r²SCAN gives an In atom (bonded to 5 O at 2.04 to 2.27 Å) in amorphous InGaZnO4 (cooled at 270 K/ps) (defect-free, quenched sample 3) (remark: such values missed their lab check, which had only other elements; a learned potential made the glass; the sign means little, as η is near 1) a ¹¹⁵In C_Q of 245 MHz and a quadrupolar asymmetry parameter ηQ of 0.98.